DFT-LDA run on TiSO5 [Pnma] (remark: doubtful) finished: electron effective mass = 1.03 electron masses
PBE+D3 run on ordered Cd0.5Mg0.5Ga2O4 [F-43m], -1% biaxial strain in the (001) plane finished: electron effective mass = 0.25 electron masses
GGA-PBEsol run on Cl1 H1 Li2 O1 [Pnma], +2.4% biaxial strain in the (001) plane, other dimensions held finished: electron effective mass = 0.56 electron masses
RPBE run on Bi1 Ga2 La1 O6 [P4/mmm] (remark: doubtful) finished: electron effective mass = 0.45 electron masses
GGA-PBEsol run on Mg1 Te3 Zn2 [P63mc] finished: electron effective mass = 0.10 electron masses
PBE+D3(BJ) run on Al1 B3 N4 [Imm2], at 1.5 GPa finished: electron effective mass = 0.57 electron masses
GGA-PBE run on LiCaInF6 [P-31c] finished: electron effective mass = 0.68 electron masses
r2SCAN+rVV10 run on Ca1 O6 Sn1 Ti2 [Pmm2] (remark: doubtful) finished: electron effective mass = 1.13 electron masses